According to r2SCAN meta-GGA, Ni₅Mn₃ [#65] has a theoretical band gap of 0.00 eV.

At the r2SCAN+rVV10 level, Ti₃TeS₈ [#166] shows an energy offset between the first and second valence bands of 0.40 eV.

At the r2SCAN meta-GGA level, Cr₄BiAgO₁₄ [#79] shows an average net Bader charge per Ag atom of 0.90 e, an average net Bader charge per Bi atom of 2.22 e, an average net Bader charge per Cr atom of 2.21 e and an average net Bader charge per O atom of -0.85 e.

According to r2SCAN meta-GGA, CaTa4S8 [P63/mmc] has a density of states at the Fermi level of 0.28 per eV per atom.

According to r2SCAN meta-GGA, Ni₆Sb [#166] has an average volume of nickel atoms by Bader partitioning of 11.0 Å³ and an average volume of antimony atoms by Bader partitioning of 15.8 Å³.

At the r2SCAN+rVV10 level, C₆H₁₆MgO₈ [#14] shows an electron effective mass m_n* (density of states) of 6.3 mₑ, a N_c at room temperature of 4e+20 per cm³, an energy of the next conduction band above the lowest one of 0.01 eV, a m_h* of 13 mₑ, a valence band DOS mass of 20 mₑ and a N_v at room temperature of 2.3e+21 per cm³.

According to r2SCAN meta-GGA, SnIn₃Y₂ [#25] has a theoretical E_g (with SOC) of 0.00 eV.

According to r2SCAN meta-GGA, TlTiHF6 [P1] has a H 1s electron count per atom (filled states) of 0.3, an occupied H 1s band center relative to the valence band maximum of -7.09 eV, a F 2p electron count per atom (filled states) of 5.5 and an occupied F 2p band center relative to the valence band maximum of -2.92 eV.